1. CdSe4Sn3(10-10) slab (space group R-3m), 6.0 Å thin film: DFT-HSE06 computed minimum direct band gap 0.648 eV
2. BrHK2O(100) slab (space group P21/m), 12.6 Å thin film: WC computed minimum direct band gap 3.422 eV
3. CsYSnCl6 (space group P312): DFT-r2SCAN computed minimum direct band gap 4.273 eV
4. SnGe3 (space group Imm2), (010) surface, 13.7 Å film, hydrogen-capped: DFT-HSE06 (remark: doubtful) computed minimum direct band gap 0.214 eV
5. TlHClBr (space group Cm): DFT-HSE06 computed minimum direct band gap 4.735 eV
6. K3NbSe2Te2(110) slab (space group Fmm2), 12.1 Å thin film: DFT-HSE06 computed minimum direct band gap 2.164 eV
7. GeO4Si(010) slab (space group Cmmm), 9.2 Å thin film: HSE06@PBE computed minimum direct band gap 3.925 eV
8. CaO6Ra2W (space group Fm-3m): DFT-HSE06 computed minimum direct band gap 4.247 eV